Calculated properties

- B₄Ir₄La (#86), neutral boron vacancy (VB), simulation box of 36 atoms: r2SCAN average outward displacement of the defect's nearest neighbors 0.014 Å, largest atomic shift in the host crystal 0.231 Å
- GdOCl (P4/nmm): HSE06 largest atomic spin magnetic moment 6.847 μ_B
- TaTe4I (P-1): MS-PBEl calculated largest E_g near the Fermi energy 0.427 eV, calculated energy gap between occupied and unoccupied states 0.427 eV
- GaAlBAs3 (Imm2): v2-sregTM calculated largest E_g near the Fermi energy 0.862 eV, calculated energy gap between occupied and unoccupied states 0.862 eV
- Ga₅N₃P₂ (#160): r2SCAN electronic DOS in a window of about ±0.4 eV centered on the Fermi energy 0.043 states/eV per atom
- Be₂Cd₅GaSe₈ (#23), two solute atoms far from each other: HSE06 calculated largest E_g near the Fermi energy 1.243 eV, calculated energy gap between occupied and unoccupied states 0.608 eV
- ordered PbS₀.₄Se₀.₂Te₀.₄ (#44): SevenNet-0 (machine-learned potential) softest optical mode frequency at q = 0 (negative if unstable) -61.14 1/cm
- ZnIn2 (Fm-3m), Tl substituting for In, 1 in 16: WC (remark: doubtful) electronic DOS in a window of about ±0.4 eV centered on the Fermi energy 0.328 states/eV per atom
- Ir₂SrZn (#166), platinum substituting for iridium (PtIr), sublattice concentration 1/16: HSEsol electronic DOS in a window of about ±0.4 eV centered on the Fermi energy 0.428 states/eV per atom
- ordered Sc₀.₆₂₅Al₀.₃₇₅N (#81), neutral nitrogen vacancy (VN) (next to 2 Al and 2 Sc), simulation box of 32 atoms: HSE06 calculated largest E_g near the Fermi energy 1.168 eV, calculated energy gap between occupied and unoccupied states 0.550 eV, net spin magnetic moment per cell 1 μ_B, largest atomic spin magnetic moment 0.083 μ_B
- NiRu₃W₂ (#1): HSE06 volume 14 Å3/atom
- Cd₃Mg₃S₄Te₂ (#156), selenium substituting for tellurium (SeTe) (next to 1 Cd and 3 Mg), sublattice concentration 1/8: PBEsol substitution energy E_sub -0.9 eV
- (1 0 0)-oriented CoPSe surface (#14), thickness t = 5.5 Å: HSE06 calculated minimum direct energy gap 0.834 eV
- (1 1 0)-oriented Co₂Mn₅ surface (#15), thickness t = 7.9 Å: SOGGA (remark: doubtful) electronic DOS in a window of about ±0.2 eV centered on the Fermi energy 1.328 states/eV per atom, spin polarisation in the vicinity of the Fermi level 2.57 %, largest atomic spin magnetic moment 3.161 μ_B
- ordered BiSbS₀.₅Te₂.₅ (#8): r2SCAN+D3(BJ) mean interlayer distance 10.32 Å
- (10-10)-oriented Ga₃Ir₂Mg₃Rh surface (#189), thickness t = 6.3 Å: PBEsol+DMFT largest long-lived d-shell local moment in the paramagnetic state 0.048 μ_B, maximum instantaneous local moment of a d shell 1.097 μ_B, quasiparticle mass enhancement 1/Z 1.013